Simulation summary

Formula & System & Theory & Remark & ¹¹⁵In NQCC (C_Q) [MHz] & Quadrupolar asymmetry \\
\hline
non-crystalline InGaZnO$_{4}$ & In atom (with a share of the trapped electrons; neighbours O at 2.10, 2.16, 2.25 and 2.26 Å; nearest metal Ga at 2.63 Å; 1.86 Å from the defect) at an O vacancy (charge 0; the missing O was bonded to 2 In and 1 Ga; nearest metals Ga at 1.7 Å, In at 1.9 Å, In at 2.7 Å, In at 3.5 Å and In at 3.6 Å) & HSE06 on r2SCAN geometries & such values missed their lab check, which had only other elements; a learned potential made the glass & -262 & 0.58 \\